Computed values

w-GaN:B with B at 8.33% of cation sites, (0001) film, in-plane biaxial strain +2%, a single quasi-random Ga44B4N48 configuration by r2SCAN+rVV10 (remark: this method missed its lab check) -> basal-plane high-frequency permittivity ε∞,11, 3 ∥ c 5.55, high-frequency dielectric constant parallel to the c axis 5.55
w-AlN:Y with Y at 16.7% of cation sites, (0001) film, in-plane biaxial strain -3%, a single quasi-random Al40Y8N48 configuration by DFT-LDA (remark: the same calculation in r2SCAN+rVV10 missed its lab check) -> basal-plane high-frequency permittivity ε∞,11, 3 ∥ c 5.07, high-frequency dielectric constant parallel to the c axis 5.26
w-GaN:Y with Y at 33.3% of cation sites, (0001) film, in-plane biaxial strain 0%, a single quasi-random Ga32Y16N48 configuration by DFT-LDA (remark: the same calculation in r2SCAN+rVV10 missed its lab check) -> basal-plane high-frequency permittivity ε∞,11, 3 ∥ c 6.48, high-frequency dielectric constant parallel to the c axis 6.52
Zr-substituted wurtzite Al0.75Sc0.25N (cation-site fraction 6.25%) with compensating cation vacancies (cation-site fraction 2.08%), (0001) film, in-plane biaxial strain -2%, a single quasi-random Al32Sc12Zr3N48 configuration by r2SCAN+rVV10 (remark: this method missed its lab check) -> basal-plane high-frequency permittivity ε∞,11, 3 ∥ c 5.03, high-frequency dielectric constant parallel to the c axis 5.28
wurtzite AlN with Dy on 8.33% of the cation sites, stress-free, one quasi-random Al44Dy4N48 cell by r2SCAN meta-GGA (remark: the same calculation in r2SCAN+rVV10 missed its lab check) -> basal-plane high-frequency permittivity ε∞,11, 3 ∥ c 4.47, high-frequency dielectric constant parallel to the c axis 4.63
w-Ga0.75Sc0.25N:Gd with Gd at 8.33% of cation sites, fully relaxed, single Ga32Sc12Gd4N48 SQS by DFT-LDA (remark: the same calculation in r2SCAN+rVV10 missed its lab check) -> basal-plane high-frequency permittivity ε∞,11, 3 ∥ c 6.33, high-frequency dielectric constant parallel to the c axis 6.47
wurtzite AlN with Ca on 16.7% of the cation sites and Hf on 16.7% of the cation sites, (0001) film at 0% biaxial strain, one quasi-random Al32Ca8Hf8N48 cell by DFT (PBEsol) (remark: the same calculation in r2SCAN+rVV10 missed its lab check) -> basal-plane high-frequency permittivity ε∞,11, 3 ∥ c 5.42, high-frequency dielectric constant parallel to the c axis 5.64
wurtzite ZnO with uncompensated vacancies on 4.17% of the O sites, stress-free, Zn48O46 cell by r2SCAN meta-GGA (remark: the same calculation in r2SCAN+rVV10 missed its lab check) -> basal-plane high-frequency permittivity ε∞,11, 3 ∥ c 4.45, high-frequency dielectric constant parallel to the c axis 4.53
w-AlN:Yb with Yb at 4.17% of cation sites, fully relaxed, single Al46Yb2N48 SQS by HSE06 hybrid DFT (remark: the same calculation in r2SCAN+rVV10 missed its lab check) -> basal-plane high-frequency permittivity ε∞,11, 3 ∥ c 4.23, high-frequency dielectric constant parallel to the c axis 4.40
w-ZnO:Be with Be at 25% of cation sites, (0001) film, in-plane biaxial strain +3%, a single quasi-random Zn36Be12O48 configuration by DFT-LDA (remark: the same calculation in r2SCAN+rVV10 missed its lab check) -> basal-plane high-frequency permittivity ε∞,11, 3 ∥ c 4.27, high-frequency dielectric constant parallel to the c axis 4.31
wurtzite AlN co-doped with Li (16.7% of cation sites) and P (16.7% of cation sites), fully relaxed, single Al32Li8P8N48 SQS by DFT-LDA (remark: the same calculation in r2SCAN+rVV10 missed its lab check; the gap is narrow, which makes responses unsure) -> basal-plane high-frequency permittivity ε∞,11, 3 ∥ c 4.90, high-frequency dielectric constant parallel to the c axis 5.14
w-AlN:Y with Y at 8.33% of cation sites, (0001) film, in-plane biaxial strain +2%, a single quasi-random Al44Y4N48 configuration by r2SCAN+rVV10 (remark: this method missed its lab check) -> basal-plane high-frequency permittivity ε∞,11, 3 ∥ c 4.51, high-frequency dielectric constant parallel to the c axis 4.65
wurtzite GaN co-doped with Zn (8.33% of cation sites) and Zr (8.33% of cation sites), (0001) film, in-plane biaxial strain -2%, a single quasi-random Ga40Zn4Zr4N48 configuration by DFT (PBEsol) (remark: the same calculation in r2SCAN+rVV10 missed its lab check) -> basal-plane high-frequency permittivity ε∞,11, 3 ∥ c 6.17, high-frequency dielectric constant parallel to the c axis 6.56
wurtzite AlN doped with O (6.25% of anion sites), charge-compensated by cation vacancies (2.08% of cation sites), Al47N45O3 supercell, zero stress by DFT (PBEsol) (remark: the same calculation in r2SCAN+rVV10 missed its lab check) -> basal-plane high-frequency permittivity ε∞,11, 3 ∥ c 4.43, high-frequency dielectric constant parallel to the c axis 4.64
wurtzite ZnO co-doped with Na (4.17% of cation sites) and Ga (4.17% of cation sites), fully relaxed, single Zn44Na2Ga2O48 SQS by HSE06 hybrid DFT (remark: the same calculation in r2SCAN+rVV10 missed its lab check) -> basal-plane high-frequency permittivity ε∞,11, 3 ∥ c 3.65, high-frequency dielectric constant parallel to the c axis 3.71
w-GaN:Gd with Gd at 33.3% of cation sites, fully relaxed, single Ga32Gd16N48 SQS by DFT-LDA (remark: the same calculation in r2SCAN+rVV10 missed its lab check) -> basal-plane high-frequency permittivity ε∞,11, 3 ∥ c 6.75, high-frequency dielectric constant parallel to the c axis 6.77
wurtzite GaN co-doped with Ca (16.7% of cation sites) and Ti (16.7% of cation sites), (0001) film, in-plane biaxial strain -2%, a single quasi-random Ga32Ca8Ti8N48 configuration by r2SCAN+rVV10 (remark: this method missed its lab check) -> basal-plane high-frequency permittivity ε∞,11, 3 ∥ c 5.96, high-frequency dielectric constant parallel to the c axis 6.19
wurtzite Zn0.67Mg0.33O with Sn on 2.08% of the cation sites and compensating vacancies on 2.08% of the cation sites, stress-free, one quasi-random Zn30Mg16SnO48 cell by DFT (PBEsol) (remark: the same calculation in r2SCAN+rVV10 missed its lab check) -> basal-plane high-frequency permittivity ε∞,11, 3 ∥ c 4.14, high-frequency dielectric constant parallel to the c axis 4.26
wurtzite GaN co-doped with Li (8.33% of cation sites) and Hf (16.7% of cation sites), fully relaxed, single Ga36Hf8Li4N48 SQS by DFT (PBEsol) (remark: the same calculation in r2SCAN+rVV10 missed its lab check) -> basal-plane high-frequency permittivity ε∞,11, 3 ∥ c 6.17, high-frequency dielectric constant parallel to the c axis 6.40
w-ZnO:Mg with Mg at 33.3% of cation sites, (0001) film, in-plane biaxial strain 0%, a single quasi-random Zn32Mg16O48 configuration by r2SCAN meta-GGA (remark: the same calculation in r2SCAN+rVV10 missed its lab check) -> basal-plane high-frequency permittivity ε∞,11, 3 ∥ c 3.63, high-frequency dielectric constant parallel to the c axis 3.70
w-AlN:Sc with Sc at 8.33% of cation sites, (0001) film, in-plane biaxial strain 0%, a single quasi-random Al44Sc4N48 configuration by DFT (PBEsol) (remark: the same calculation in r2SCAN+rVV10 missed its lab check) -> basal-plane high-frequency permittivity ε∞,11, 3 ∥ c 4.76, high-frequency dielectric constant parallel to the c axis 5.01
wurtzite ZnO co-doped with Li (16.7% of cation sites) and Sc (16.7% of cation sites), fully relaxed, single Zn32Li8Sc8O48 SQS by r2SCAN+rVV10 (remark: this method missed its lab check) -> basal-plane high-frequency permittivity ε∞,11, 3 ∥ c 3.93, high-frequency dielectric constant parallel to the c axis 3.99
wurtzite GaN with Lu on 16.7% of the cation sites, stress-free, one quasi-random Ga40Lu8N48 cell by HSE06 hybrid DFT (remark: the same calculation in r2SCAN+rVV10 missed its lab check) -> basal-plane high-frequency permittivity ε∞,11, 3 ∥ c 5.29, high-frequency dielectric constant parallel to the c axis 5.42
w-GaN:La with La at 8.33% of cation sites, fully relaxed, single Ga44La4N48 SQS by r2SCAN meta-GGA (remark: the same calculation in r2SCAN+rVV10 missed its lab check) -> basal-plane high-frequency permittivity ε∞,11, 3 ∥ c 5.81, high-frequency dielectric constant parallel to the c axis 5.94
w-GaN:In with In at 33.3% of cation sites, fully relaxed, single Ga32In16N48 SQS by DFT (PBEsol) (remark: the same calculation in r2SCAN+rVV10 missed its lab check) -> basal-plane high-frequency permittivity ε∞,11, 3 ∥ c 6.87, high-frequency dielectric constant parallel to the c axis 7.10
wurtzite GaN co-doped with Ca (16.7% of cation sites) and Sn (16.7% of cation sites), fully relaxed, single Ga32Ca8Sn8N48 SQS by DFT-LDA (remark: the same calculation in r2SCAN+rVV10 missed its lab check; the gap is narrow, which makes responses unsure) -> basal-plane high-frequency permittivity ε∞,11, 3 ∥ c 6.52, high-frequency dielectric constant parallel to the c axis 6.71
wurtzite AlN co-doped with Zn (12.5% of cation sites) and Hf (12.5% of cation sites), fully relaxed, single Al36Zn6Hf6N48 SQS by HSE06 hybrid DFT (remark: the same calculation in r2SCAN+rVV10 missed its lab check) -> basal-plane high-frequency permittivity ε∞,11, 3 ∥ c 4.65, high-frequency dielectric constant parallel to the c axis 4.90
wurtzite GaN co-doped with Zn (4.17% of cation sites) and Zr (4.17% of cation sites), fully relaxed, single Ga44Zn2Zr2N48 SQS by DFT-LDA (remark: the same calculation in r2SCAN+rVV10 missed its lab check) -> basal-plane high-frequency permittivity ε∞,11, 3 ∥ c 5.85, high-frequency dielectric constant parallel to the c axis 6.06
w-GaN:In with In at 16.7% of cation sites, (0001) film, in-plane biaxial strain +1%, a single quasi-random Ga40In8N48 configuration by DFT-LDA (remark: the same calculation in r2SCAN+rVV10 missed its lab check) -> basal-plane high-frequency permittivity ε∞,11, 3 ∥ c 6.15, high-frequency dielectric constant parallel to the c axis 6.26
Hf-substituted wurtzite GaN (cation-site fraction 12.5%) with compensating cation vacancies (cation-site fraction 4.17%), fully relaxed, single Ga40Hf6N48 SQS by DFT-LDA (remark: the same calculation in r2SCAN+rVV10 missed its lab check) -> basal-plane high-frequency permittivity ε∞,11, 3 ∥ c 5.93, high-frequency dielectric constant parallel to the c axis 6.12
Zr-substituted wurtzite AlN (cation-site fraction 6.25%) with compensating cation vacancies (cation-site fraction 2.08%), fully relaxed, single Al44Zr3N48 SQS by HSE06 hybrid DFT (remark: the same calculation in r2SCAN+rVV10 missed its lab check) -> basal-plane high-frequency permittivity ε∞,11, 3 ∥ c 4.35, high-frequency dielectric constant parallel to the c axis 4.55
wurtzite GaN co-doped with Zn (12.5% of cation sites) and Zr (12.5% of cation sites), fully relaxed, single Ga36Zn6Zr6N48 SQS by HSE06 hybrid DFT (remark: the same calculation in r2SCAN+rVV10 missed its lab check) -> basal-plane high-frequency permittivity ε∞,11, 3 ∥ c 5.49, high-frequency dielectric constant parallel to the c axis 5.68